Calculated properties

According to PBEsol, Al5In2N4As3 [Cm] has a lowest zone-centre optic mode frequency (negative when imaginary) of 54.22 cm⁻¹.
At the PET-OMAD-S (machine-learned potential) level, MoZrCN [P31m] shows a lowest zone-centre optic mode frequency (negative when imaginary) of 192.2 cm⁻¹.
According to r2SCAN, HgLi2Br4 [I-42m] has a lowest zone-centre optic mode frequency (negative when imaginary) of 44.57 cm⁻¹, an average high-frequency dielectric constant of 3.296, a n_avg (long-wavelength limit, mean over directions) of 1.815 and a birefringence Δn (ne − no) of 0.020.
At the PBEsol level, lithium niobite (LiNbO2) (-3% uniaxial strain along [11-20]) shows a lowest zone-centre optic mode frequency (negative when imaginary) of 69.29 cm⁻¹, an average high-frequency dielectric constant of 8.479 and a n_avg (long-wavelength limit, mean over directions) of 2.912.
At the PBEsol level, SnCdPbTe3 [P3m1] shows a lowest zone-centre optic mode frequency (negative when imaginary) of 51.78 cm⁻¹.
According to r2SCAN+D3(BJ), ZrHf2SSe5 [Cm] (-2% biaxial strain in the (001) plane) has a lowest zone-centre optic mode frequency (negative when imaginary) of 59.05 cm⁻¹.
According to r2SCAN, InGaPSb [R3m] (+2.4% uniaxial strain along [0001]) has a lowest zone-centre optic mode frequency (negative when imaginary) of 35.90 cm⁻¹.
At the HSE06 level, EuAg5 [F-43m] shows a lowest zone-centre optic mode frequency (negative when imaginary) of 49.29 cm⁻¹.
At the r2SCAN level, D022 VAl3 [I4/mmm] (+1% biaxial strain in the (110) plane) shows a lowest zone-centre optic mode frequency (negative when imaginary) of 221.7 cm⁻¹.
At the LDA level, GaAlTeS [P3m1] shows a lowest zone-centre optic mode frequency (negative when imaginary) of 68.08 cm⁻¹.
At the N12 level, NH4At [Imm2] (+2% biaxial strain in the (001) plane) shows a lowest zone-centre optic mode frequency (negative when imaginary) of 36.62 cm⁻¹, an average high-frequency dielectric constant of 2.980 and a n_avg (long-wavelength limit, mean over directions) of 1.726.
According to HSE06, LaEuPo2 [P4/mmm] has a lowest zone-centre optic mode frequency (negative when imaginary) of 37.89 cm⁻¹.
At the GAM level, In3Ga3P4Sb2 [P3m1] (+4.5% shear strain between [11-20] and [1-100]) shows a lowest zone-centre optic mode frequency (negative when imaginary) of 28.11 cm⁻¹.
At the r2SCAN level, ZnRu2Y2 [Immm] shows a lowest zone-centre optic mode frequency (negative when imaginary) of 105.1 cm⁻¹.
According to MACE-MPA-0 (machine-learned potential), Pd5InAs [P4/mmm] has a lowest zone-centre optic mode frequency (negative when imaginary) of 79.73 cm⁻¹.
At the HSE06 level, Mg2K2Si2O7 [P-31m] (at 3 GPa) shows a lowest zone-centre optic mode frequency (negative when imaginary) of 139.0 cm⁻¹.
At the PBEsol level, AuTi2Hf [P4/mmm] (on the lattice of HfZr2Au) shows a lowest zone-centre optic mode frequency (negative when imaginary) of 46.70 cm⁻¹.
According to PBEsol, Pd3Na2O4 [Immm] (+2% uniaxial strain along [001]) has a lowest zone-centre optic mode frequency (negative when imaginary) of 73.47 cm⁻¹.
At the PBEsol level, InGa2N2As [P3m1] (at 15 GPa) shows a lowest zone-centre optic mode frequency (negative when imaginary) of 40.25 cm⁻¹.
According to HSE06, W3Nb2V [P4/mmm] has a lowest zone-centre optic mode frequency (negative when imaginary) of 57.24 cm⁻¹.
According to HSE06, CuGeSbTe [R3m] (on the lattice of CuGeAsTe) has a lowest zone-centre optic mode frequency (negative when imaginary) of 32.69 cm⁻¹.
At the HSE06 level, D019 Rh3Mo shows a lowest zone-centre optic mode frequency (negative when imaginary) of 112.5 cm⁻¹.
According to PET-MAD-S 1.6 (machine-learned potential), Zn2Hg2BeTe5 [R3m] has a lowest zone-centre optic mode frequency (negative when imaginary) of 19.52 cm⁻¹.
According to vdW-DF2, Cd4S3Te [P-4m2] has a lowest zone-centre optic mode frequency (negative when imaginary) of 29.21 cm⁻¹.
According to HSE03, Zn2AgAu2Ca [P-3m1] has a lowest zone-centre optic mode frequency (negative when imaginary) of 54.84 cm⁻¹.
According to PBEsol, AgPtCu [P4/nmm] has a lowest zone-centre optic mode frequency (negative when imaginary) of 65.28 cm⁻¹.
According to LDA, 1T-platinum disulfide (+3% biaxial strain in the (10-10) plane, other dimensions held) has a lowest zone-centre optic mode frequency (negative when imaginary) of 285.5 cm⁻¹.
According to r2SCAN, BaSrAsSbO6 [Cm] has a lowest zone-centre optic mode frequency (negative when imaginary) of 83.81 cm⁻¹, an average high-frequency dielectric constant of 5.244 and a n_avg (long-wavelength limit, mean over directions) of 2.290.
According to PBEsol, D022 niobium trialuminide has a lowest zone-centre optic mode frequency (negative when imaginary) of 173.8 cm⁻¹.
At the PBEsol level, TiZnAgCuS4 [I-4] shows a lowest zone-centre optic mode frequency (negative when imaginary) of 53.19 cm⁻¹.
According to PBEsol, Sc2YS3 [P-3m1] has a lowest zone-centre optic mode frequency (negative when imaginary) of 135.9 cm⁻¹, a phonon contribution to the basal-plane electrical resistivity at 300 K of 26.04 μΩ-cm, a ρc (phonon-limited, 300 K) of 23.86 μΩ-cm, an electron-phonon coupling strength λ of 0.658 and a mean free path of electrons at 300 K of 3.925 nm.
According to r2SCAN, Cd4SeTe3 [Pm] (-1% biaxial strain in the (001) plane) has a lowest zone-centre optic mode frequency (negative when imaginary) of 26.84 cm⁻¹.